{"formula": "GaH(PH3) + H channel of gas-phase GaH2(PH3) dissociation", "xc": "PBE0-D3(BJ)//ωB97X-D3(BJ)", "remark": "not checked against measurements", "BDE at 0 K [eV]": 1.92}
{"formula": "aqueous half-reaction [CrO2F3(OH)]²⁻ + 3 H⁺ + 3 e⁻ ⇌ [CrF3(OH)2(H2O)]²⁻", "xc": "ωB97M-V/SMD//B3LYP-D4 with no outer waters", "remark": "this method missed its lab check; the method's mean absolute error on like measurements is 0.49 V", "standard electrode potential relative to the standard hydrogen electrode (SHE) [V]": 1.83}